{"compound": "sulvanite-type copper tantalum selenide", "method": "r²SCAN shifted to the HSE06 gap", "refractive index at long wavelengths": 2.61, "electronic permittivity": 6.81, "refractive index at 589 nm": 2.83, "onset of direct absorption at 1 per μm [eV]": 3.03, "theoretical onset above band gap [eV]": 0.56, "onset of direct absorption at 10 per μm [eV]": 3.25}
{"compound": "Li2Tl3MoF9", "space_group": "#164", "method": "r²SCAN+U shifted to the HSE06 gap", "refractive index at long wavelengths": 1.81, "electronic permittivity": 3.29, "refractive index at 589 nm": 1.86, "birefringence at long wavelengths": 0.035, "birefringence at 589 nm": 0.049, "onset of direct absorption at 1 per μm [eV]": 2.78}
{"compound": "C17H19ClN2O3", "space_group": "#5", "method": "r²SCAN+rVV10 shifted to the HSE06 gap", "refractive index at long wavelengths": 1.82, "electronic permittivity": 3.33, "refractive index at 589 nm": 1.89, "birefringence at long wavelengths": 0.519, "birefringence at 589 nm": 0.628, "Abbe number": 15}
{"compound": "tetragonal strontium magnesium molybdenum oxide", "method": "r²SCAN shifted to the HSE06 gap", "refractive index at long wavelengths": 2.16, "electronic permittivity": 4.67, "refractive index at 589 nm": 2.25, "birefringence at long wavelengths": 0.003, "birefringence at 589 nm": 0.002, "Abbe number": 16}
{"compound": "Sb2O2(CO3)", "space_group": "#8", "method": "r²SCAN+rVV10 shifted to the HSE06 gap", "refractive index at long wavelengths": 2.02, "electronic permittivity": 4.06, "refractive index at 589 nm": 2.07, "birefringence at long wavelengths": 0.128, "birefringence at 589 nm": 0.142, "Abbe number": 24}
{"compound": "low-temperature monoclinic bismuth orthophosphate", "method": "r²SCAN shifted to the HSE06 gap+SOC", "refractive index at long wavelengths": 2.05, "electronic permittivity": 4.19, "refractive index at 589 nm": 2.10, "birefringence at long wavelengths": 0.044, "birefringence at 589 nm": 0.046, "Abbe number": 28}
{"compound": "RbNbF5", "space_group": "#15", "method": "r²SCAN shifted to the HSE06 gap", "refractive index at long wavelengths": 1.66, "electronic permittivity": 2.76, "refractive index at 589 nm": 2.30, "birefringence at long wavelengths": 0.493, "birefringence at 589 nm": 1.884, "onset of direct absorption at 1 per μm [eV]": 2.30}
{"compound": "Bi3SbO7", "space_group": "C2221", "method": "r²SCAN shifted to the HSE06 gap", "refractive index at long wavelengths": 2.32, "electronic permittivity": 5.40, "refractive index at 589 nm": 2.42, "birefringence at long wavelengths": 0.035, "birefringence at 589 nm": 0.034, "Abbe number": 18}
{"compound": "C18H20N6O10", "space_group": "#5", "method": "r²SCAN+rVV10 shifted to the HSE06 gap", "refractive index at long wavelengths": 1.88, "electronic permittivity": 3.54, "refractive index at 589 nm": 2.03, "birefringence at long wavelengths": 0.549, "birefringence at 589 nm": 0.800, "onset of direct absorption at 1 per μm [eV]": 3.05}
{"compound": "La2Nb3O8S2", "space_group": "#58", "method": "r²SCAN shifted to the HSE06 gap", "refractive index at long wavelengths": 2.44, "electronic permittivity": 5.93, "refractive index at 589 nm": 2.62, "birefringence at long wavelengths": 0.249, "birefringence at 589 nm": 0.507, "onset of direct absorption at 1 per μm [eV]": 2.38}
{"compound": "Cs3MnCl5", "space_group": "I4/mcm", "method": "r²SCAN+U+rVV10 shifted to the HSE06 gap", "refractive index at long wavelengths": 1.65, "electronic permittivity": 2.73, "refractive index at 589 nm": 1.67, "birefringence at long wavelengths": 0.000, "birefringence at 589 nm": 0.001, "Abbe number": 46}
{"compound": "Na2TlGdI6", "space_group": "C2", "method": "r²SCAN+rVV10 shifted to the HSE06 gap", "refractive index at long wavelengths": 1.90, "electronic permittivity": 3.63, "refractive index at 589 nm": 1.96, "birefringence at long wavelengths": 0.028, "birefringence at 589 nm": 0.032, "Abbe number": 24}